Calculations on Al on Hf's site next to Zr on Hf's site in monoclinic HfO2 (P21/c) (charge 0, spin 1/2, about C1 symmetry, nucleus: Hf with 7 O at 2.04 to 2.29 Å, 2.29 Å from the atom with the most spin) with HSE06 hybrid DFT (remark: a lower, rearranged state exists; the isotropic part lacks core polarization) yield an isotropic hyperfine coupling constant of ¹⁷⁷Hf of -14.0 MHz and a dipolar ¹⁷⁷Hf hyperfine coupling constant T (A∥ = a$_{iso}$ + 2T) of -0.72 MHz.